a regular O atom near the interface of amorphous Al2O3 on amorphous InGa3Zn2O8, 1.2 Å into the amorphous Al2O3 from interface 2, total charge +1, reaction: O-H → H on another O, sought towards the channel's middle by HSE06 + transition-state theory with a kT/h prefactor (remark: one path at one site in one model; the products have a lower arrangement; not checked against measurements) => log10 of the backward rate constant in s⁻¹, including ZPE correction, at 125 °C -1.6, log10 of the backward rate constant in s⁻¹, including ZPE correction, at 400 °C 4.6
SiO2 on Si0.75Ge0.25(001) strained to Si, Si dangling bond (backed by two Si and one Ge, a model of the Pb1 centre) near the interface, 1.0 Å into the Si0.75Ge0.25 from interface 1, total charge +1, reaction: Si-H → bare Si + H in a nearby bond by HISS + transition-state theory with a kT/h prefactor (remark: one path at one site in one model; the same calculation in HSE06 missed its lab check) => log10 of the backward rate constant in s⁻¹, including ZPE correction, at 125 °C 4.7, log10 of the backward rate constant in s⁻¹, including ZPE correction, at 400 °C 8.3
defect-free O site near the all-amorphous interface of Al2O3 on InGaZn4O7, 0.7 Å into the amorphous Al2O3 from interface 1, total charge +1, reaction: O-H → H on another O, sought towards the channel's middle by r2SCAN + transition-state theory with a kT/h prefactor (remark: one path at one site in one model; not checked against measurements) => log10 of the backward rate constant in s⁻¹, including ZPE correction, at 125 °C 10.2, log10 of the backward rate constant in s⁻¹, including ZPE correction, at 400 °C 11.5
Si dangling bond with two Ge back bonds and one O back bond near the interface between a HfO2/SiO2 stack and Si0.75Ge0.25(001) strained to the Si lattice constant, 0.4 Å into the Si0.75Ge0.25 from interface 4, the lower (001) face of Si0.75Ge0.25 against SiO2, total charge 0, reaction: Si-H + NH3 → Si-NH2 + H2 by RPBE + transition-state theory with a kT/h prefactor (remark: one path at one site in one model; the products have a lower arrangement; not checked against measurements) => log10 of the backward rate constant in s⁻¹, including ZPE correction, at 125 °C -2.8, log10 of the backward rate constant in s⁻¹, including ZPE correction, at 400 °C 3.9
silicon dangling bond with two O back-bonds and one Si back-bond near the SiO2/Si(110) interface, 1.4 Å into the amorphous SiO2 from interface 1, total charge -1, reaction: Si-H + H in a bond of the channel → bare Si + H2 by HSE06 + transition-state theory with a kT/h prefactor (remark: one path at one site in one model; the bonds that change differ from those named; the products have a lower arrangement; this method missed its lab check) => log10 of the backward rate constant in s⁻¹, including ZPE correction, at 125 °C 6.9, log10 of the backward rate constant in s⁻¹, including ZPE correction, at 400 °C 9.6
interface-adjacent O vacancy for o-Hf0.5Zr0.5O2(100) on a-SiO2, 0.3 Å into the orthorhombic Hf0.5Zr0.5O2 from interface 1, total charge 0, reaction: the O vacancy + H2 → 2 H on its cations by r2SCAN + transition-state theory with a kT/h prefactor (remark: one path at one site in one model; the bonds that change differ from those named; not checked against measurements) => log10 of the backward rate constant in s⁻¹, including ZPE correction, at 125 °C -7.6, log10 of the backward rate constant in s⁻¹, including ZPE correction, at 400 °C 1.0
a Si dangling bond (backed by two Si and one O) near the interface of HfSiO4 on Si(001), 0.6 Å into the Si from interface 2, the lower (001) face of Si against HfSiO4, total charge 0, reaction: Si• + H2O → Si-OH + H by HISS + transition-state theory with a kT/h prefactor (remark: one path at one site in one model; the bonds that change differ from those named; the released atom ends up bonded, not free; the products have a lower arrangement; not checked against measurements) => log10 of the backward rate constant in s⁻¹, including ZPE correction, at 125 °C 3.0, log10 of the backward rate constant in s⁻¹, including ZPE correction, at 400 °C 7.3
N DB with three Ga back bonds near the HfO2/(0001) GaN interface, 1.1 Å into the GaN from interface 2, the N face, (000-1), of GaN against HfO2, total charge 0, reaction: N• + H2 → N-H + H by r2SCAN + transition-state theory with a kT/h prefactor (remark: one path at one site in one model; the released atom ends up bonded, not free; not checked against measurements) => log10 of the backward rate constant in s⁻¹, including ZPE correction, at 125 °C 2.0, log10 of the backward rate constant in s⁻¹, including ZPE correction, at 400 °C 6.7
O3≡Ge• dangling bond near the GeO2/Ge(001) interface, 3.7 Å into the amorphous GeO2 from interface 2, total charge 0, reaction: Ge-H + H2O → Ge-OH + H2 by HSE06 + transition-state theory with a kT/h prefactor (remark: one path at one site in one model; the products have a lower arrangement; not checked against measurements) => log10 of the backward rate constant in s⁻¹, including ZPE correction, at 125 °C -7.9, log10 of the backward rate constant in s⁻¹, including ZPE correction, at 400 °C 0.8
AsGaIn≡As• defect near the interface of Al2O3 on As-ended In0.5Ga0.5As(001), 1.4 Å into the In0.5Ga0.5As from interface 2, the lower As-terminated (001) face of In0.5Ga0.5As against Al2O3, total charge 0, reaction: As• + NH3 → As-NH2 + H by LC-ωPBE + transition-state theory with a kT/h prefactor (remark: one path at one site in one model; the bonds that change differ from those named; the released atom ends up bonded, not free; the products have a lower arrangement; not checked against measurements) => log10 of the backward rate constant in s⁻¹, including ZPE correction, at 125 °C 6.7, log10 of the backward rate constant in s⁻¹, including ZPE correction, at 400 °C 9.4
Si dangling bond bonded to two C atoms and one N atom near the interface between nitrided SiO2 and 4H-SiC(11-20), 0.6 Å into the 4H-SiC from interface 1, total charge 0, reaction: Si• + H2O → Si-OH + H by RPBE + transition-state theory with a kT/h prefactor (remark: one path at one site in one model; an end point may not be fully relaxed; more than one step, with one saddle converged; the path dips below its end; not checked against measurements) => log10 of the backward rate constant in s⁻¹, including ZPE correction, at 125 °C 3.5, log10 of the backward rate constant in s⁻¹, including ZPE correction, at 400 °C 7.6
SiO2 on Si0.5Ge0.5(001) strained to the silicon lattice, Si dangling bond (backed by two Si and one Ge, a model of the Pb1 centre) near the interface, 1.0 Å into the Si0.5Ge0.5 from interface 1, total charge +1, reaction: Si-H + H on an anion → bare Si + H2 by r2SCAN + transition-state theory with a kT/h prefactor (remark: one path at one site in one model; the products have a lower arrangement; a lower spin state wasn't relaxed; the same calculation in HSE06 missed its lab check) => log10 of the backward rate constant in s⁻¹, including ZPE correction, at 125 °C 7.6, log10 of the backward rate constant in s⁻¹, including ZPE correction, at 400 °C 10.0
a Ga dangling bond (backed by two As and one O) near the interface of Al2O3 on Ga-terminated GaAs(001), 0.8 Å into the GaAs from interface 1, the upper cation-terminated (001) face of GaAs against Al2O3, total charge 0, reaction: Ga• + H2O → Ga-OH + H by LC-ωPBE + transition-state theory with a kT/h prefactor (remark: one path at one site in one model; the released atom ends up bonded, not free; an end point may not be fully relaxed; more than one step, with one saddle converged; the products have a lower arrangement; not checked against measurements) => log10 of the backward rate constant in s⁻¹, including ZPE correction, at 125 °C 8.0, log10 of the backward rate constant in s⁻¹, including ZPE correction, at 400 °C 10.2
V_O near the a-HfO2/a-InGaZnO4 interface, 0.5 Å into the amorphous InGaZnO4 from interface 2, total charge +2, reaction: H in the O vacancy + H on a nearby anion → the vacancy + H2 by r2SCAN + transition-state theory with a kT/h prefactor (remark: one path at one site in one model; not checked against measurements) => log10 of the backward rate constant in s⁻¹, including ZPE correction, at 125 °C 10.4, log10 of the backward rate constant in s⁻¹, including ZPE correction, at 400 °C 11.7
V_O near the a-Al2O3/a-In3GaZn2O8 interface, 0.6 Å into the amorphous In3GaZn2O8 from interface 2, total charge 0, reaction: the O vacancy + H2 → 2 H on its cations by RPBE + transition-state theory with a kT/h prefactor (remark: one path at one site in one model; more than one step, with one saddle converged; the products have a lower arrangement; a lower spin state wasn't relaxed; not checked against measurements) => log10 of the backward rate constant in s⁻¹, including ZPE correction, at 125 °C 3.8, log10 of the backward rate constant in s⁻¹, including ZPE correction, at 400 °C 7.8
a Ga dangling bond (backed by three N) near the interface of SiO2 on the polar faces of Al0.25Ga0.75N, 0.6 Å into the Al0.25Ga0.75N from interface 1, the metal face, (0001), of Al0.25Ga0.75N against SiO2, total charge 0, reaction: Ga• + HCl → Ga-Cl + H by HSE06 + transition-state theory with a kT/h prefactor (remark: one path at one site in one model; the released atom ends up bonded, not free; an end point may not be fully relaxed; may include a change elsewhere in the stack; more than one step, with one saddle converged; not checked against measurements) => log10 of the backward rate constant in s⁻¹, including ZPE correction, at 125 °C 2.9, log10 of the backward rate constant in s⁻¹, including ZPE correction, at 400 °C 7.2
near-interface trivalent silicon (two Si back bonds, one O back bond), HfO2 on Si(001), 0.6 Å into the Si from interface 2, the lower (001) face of Si against HfO2, total charge 0, reaction: Si• + NH3 → Si-NH2 + H by HSE06 + transition-state theory with a kT/h prefactor (remark: one path at one site in one model; the bonds that change differ from those named; the released atom ends up bonded, not free; not checked against measurements) => log10 of the backward rate constant in s⁻¹, including ZPE correction, at 125 °C 6.9, log10 of the backward rate constant in s⁻¹, including ZPE correction, at 400 °C 9.6
a regular O atom near the interface of amorphous Al2O3 on β-Ga2O3(-201), 5.0 Å into the amorphous Al2O3 from interface 1, total charge +1, reaction: O-H → H on another O, sought towards the channel's middle by HISS + transition-state theory with a kT/h prefactor (remark: one path at one site in one model; the products have a lower arrangement; not checked against measurements) => log10 of the backward rate constant in s⁻¹, including ZPE correction, at 125 °C 6.9, log10 of the backward rate constant in s⁻¹, including ZPE correction, at 400 °C 9.6
Si2N2O/Si(001) interface, Si dangling bond (backed by three Si, a centre of the Pb family) near the interface, 0.8 Å into the Si from interface 1, total charge +1, reaction: Si-H → bare Si + H in a nearby bond by r2SCAN + transition-state theory with a kT/h prefactor (remark: one path at one site in one model; the same calculation in HSE06 missed its lab check) => log10 of the backward rate constant in s⁻¹, including ZPE correction, at 125 °C 2.7, log10 of the backward rate constant in s⁻¹, including ZPE correction, at 400 °C 7.1
regular Al–O linkage near the interface of an amorphous Al2O3 film on a bixbyite In2O3(001) surface, 2.0 Å into the amorphous Al2O3 from interface 2, total charge 0, reaction: Al-O + H2 → Al-H + H-O by r2SCAN+rVV10 + transition-state theory with a kT/h prefactor (remark: one path at one site in one model; may include a change elsewhere in the stack; an end point may not be fully relaxed; not checked against measurements) => log10 of the backward rate constant in s⁻¹, including ZPE correction, at 125 °C 7.1, log10 of the backward rate constant in s⁻¹, including ZPE correction, at 400 °C 9.7
V_O near the a-SiO2/a-InGaZnO4 interface, 3.1 Å into the amorphous InGaZnO4 from interface 2, total charge 0, reaction: the O vacancy + H2 → 2 H on its cations by r2SCAN+rVV10 + transition-state theory with a kT/h prefactor (remark: one path at one site in one model; an end point may not be fully relaxed; more than one step, with one saddle converged; the path dips below its end; not checked against measurements) => log10 of the backward rate constant in s⁻¹, including ZPE correction, at 125 °C -0.5, log10 of the backward rate constant in s⁻¹, including ZPE correction, at 400 °C 5.2
Al2O3/Al0.25Ga0.75N(0001) interface with a nearby nitrogen vacancy, 1.5 Å into the Al0.25Ga0.75N from interface 1, the Ga face, (0001), of Al0.25Ga0.75N against Al2O3, total charge +2, reaction: H in the N vacancy → the vacancy + H on a nearby anion by r2SCAN + transition-state theory with a kT/h prefactor (remark: one path at one site in one model; the products have a lower arrangement; not checked against measurements) => log10 of the backward rate constant in s⁻¹, including ZPE correction, at 125 °C 5.1, log10 of the backward rate constant in s⁻¹, including ZPE correction, at 400 °C 8.5
an O vacancy near the interface of amorphous Al2O3 on amorphous InGaZnO4, 2.4 Å into the amorphous InGaZnO4 from interface 1, total charge +1, reaction: H in the O vacancy → the vacancy + H on a nearby anion by HSE06 + transition-state theory with a kT/h prefactor (remark: one path at one site in one model; the products have a lower arrangement; not checked against measurements) => log10 of the backward rate constant in s⁻¹, including ZPE correction, at 125 °C 0.4, log10 of the backward rate constant in s⁻¹, including ZPE correction, at 400 °C 5.8
a regular O atom near the interface of amorphous HfO2 on amorphous InGa3Zn2O8, 6.3 Å into the amorphous InGa3Zn2O8 from interface 2, total charge +1, reaction: O-H → H on another O, sought towards the channel's middle by HISS + transition-state theory with a kT/h prefactor (remark: one path at one site in one model; the products have a lower arrangement; not checked against measurements) => log10 of the backward rate constant in s⁻¹, including ZPE correction, at 125 °C 0.9, log10 of the backward rate constant in s⁻¹, including ZPE correction, at 400 °C 6.0